Simulation summary

a PdCoO2 contact to indium arsenide (110) was studied in DFT (r2SCAN), where its interface energy equals -1.27 J/m².